Simulation summary

compound	symmetry	method	result
TaFeAs	Pnma	r2SCAN meta-GGA	average Bader charge of Ta 1.20 e; average Bader charge of Fe -0.04 e; average Bader charge of As -1.16 e
Na2LiAgSe2	Ibam	r2SCAN meta-GGA	average Bader charge of Na 0.85 e; average Bader charge of Li 0.88 e; average Bader charge of Ag 0.13 e; average Bader charge of Se -1.35 e
SrZn2AsN	Cmcm	r2SCAN meta-GGA	average Bader charge of Sr 1.48 e; average Bader charge of Zn 0.69 e; average Bader charge of As -1.16 e; average Bader charge of N -1.71 e
Ta3Ni4	I4/mmm	r2SCAN meta-GGA	average Bader charge of Ta 0.89 e; average Bader charge of Ni -0.67 e
Er5Tl3	P63/mcm	r2SCAN meta-GGA	average Bader charge of Er 1.26 e; average Bader charge of Tl -2.10 e
Sc5NbN6	C2/m	r2SCAN meta-GGA	average Bader charge of Sc 1.82 e; average Bader charge of Nb 2.14 e; average Bader charge of N -1.87 e
BaCu2SiSe4	P3221	r2SCAN meta-GGA	average Bader charge of Ba 1.47 e; average Bader charge of Cu 0.40 e; average Bader charge of Si 2.15 e; average Bader charge of Se -1.10 e
ZrH2Cl6	C2/c	r2SCAN+rVV10	average Bader charge of Zr 2.42 e; average Bader charge of H 0.36 e; average Bader charge of Cl -0.52 e
RhCu5Au4	P4/mmm	r2SCAN meta-GGA	average Bader charge of Rh -0.24 e; average Bader charge of Cu 0.32 e; average Bader charge of Au -0.34 e
RbCuVCl6	C2	r2SCAN+U+rVV10	average Bader charge of Rb 0.89 e; average Bader charge of Cu 1.02 e; average Bader charge of V 1.78 e; average Bader charge of Cl -0.62 e
Sr4Nb2O9	Immm	r2SCAN meta-GGA	average Bader charge of Sr 1.63 e; average Bader charge of Nb 2.81 e; average Bader charge of O -1.35 e
Ca2IrZn	Amm2	r2SCAN meta-GGA	average Bader charge of Ca 1.33 e; average Bader charge of Ir -2.01 e; average Bader charge of Zn -0.66 e
Ca3MoN4	Pnma	r2SCAN meta-GGA	average Bader charge of Ca 1.47 e; average Bader charge of Mo 2.12 e; average Bader charge of N -1.63 e
Zr2Au	C2/m	r2SCAN meta-GGA	average Bader charge of Zr 0.73 e; average Bader charge of Au -1.46 e
Li2CoGaF8	Cmmm	r2SCAN+U	average Bader charge of Li 0.92 e; average Bader charge of Co 1.99 e; average Bader charge of Ga 2.20 e; average Bader charge of F -0.75 e
MgAg6Zn5	Immm	r2SCAN meta-GGA	average Bader charge of Mg 1.59 e; average Bader charge of Ag -0.47 e; average Bader charge of Zn 0.25 e
C10H8B2N4F4	C2/m	r2SCAN+rVV10	average Bader charge of C 0.29 e; average Bader charge of H 0.12 e; average Bader charge of B 2.43 e; average Bader charge of N -1.31 e; average Bader charge of F -0.86 e
La3AgZn	Cmcm	r2SCAN meta-GGA	average Bader charge of La 0.87 e; average Bader charge of Ag -1.38 e; average Bader charge of Zn -1.22 e
EuMnOSe	Cmc2_1	r2SCAN meta-GGA	average Bader charge of Eu 1.52 e; average Bader charge of Mn 1.22 e; average Bader charge of O -1.40 e; average Bader charge of Se -1.34 e
Y2RhCu3Ge4	P-4m2	r2SCAN meta-GGA	average Bader charge of Y 1.74 e; average Bader charge of Rh -0.84 e; average Bader charge of Cu -0.33 e; average Bader charge of Ge -0.41 e
Ca4LaAg5	P4/mmm	r2SCAN meta-GGA	average Bader charge of Ca 1.34 e; average Bader charge of La 1.27 e; average Bader charge of Ag -1.32 e
La3Mg2Al	P-3m1	r2SCAN meta-GGA	average Bader charge of La 0.81 e; average Bader charge of Mg -0.36 e; average Bader charge of Al -1.71 e
LaRh3Ge2	Imma	r2SCAN meta-GGA	average Bader charge of La 1.60 e; average Bader charge of Rh -0.63 e; average Bader charge of Ge 0.14 e
NaScSn2Cl8	P2/m	r2SCAN+rVV10	average Bader charge of Na 0.89 e; average Bader charge of Sc 2.02 e; average Bader charge of Sn 1.37 e; average Bader charge of Cl -0.71 e
La7GeN5	Cmcm	r2SCAN meta-GGA	average Bader charge of La 1.56 e; average Bader charge of Ge -1.78 e; average Bader charge of N -1.83 e
NaTiSbO5	C2/c	r2SCAN meta-GGA	average Bader charge of Na 0.90 e; average Bader charge of Ti 2.27 e; average Bader charge of Sb 3.15 e; average Bader charge of O -1.26 e
K3Ce2PaTe6	C2/m	r2SCAN+rVV10	average Bader charge of K 0.79 e; average Bader charge of Ce 1.68 e; average Bader charge of Pa 1.86 e; average Bader charge of Te -1.27 e
SrPbTi2O6	Amm2	r2SCAN meta-GGA	average Bader charge of Sr 1.64 e; average Bader charge of Pb 1.42 e; average Bader charge of Ti 2.31 e; average Bader charge of O -1.28 e
BaCeS3	Pnma	r2SCAN+rVV10	average Bader charge of Ba 1.53 e; average Bader charge of Ce 1.96 e; average Bader charge of S -1.16 e
Ta3NbGe2C2	P3m1	r2SCAN meta-GGA	average Bader charge of Ta 1.51 e; average Bader charge of Nb 1.38 e; average Bader charge of Ge -0.98 e; average Bader charge of C -1.97 e
AuF	Pnma	r2SCAN+rVV10	average Bader charge of Au 0.60 e; average Bader charge of F -0.60 e
Ta4FeGe3	I4/mcm	r2SCAN meta-GGA	average Bader charge of Ta 0.78 e; average Bader charge of Fe 0.22 e; average Bader charge of Ge -1.11 e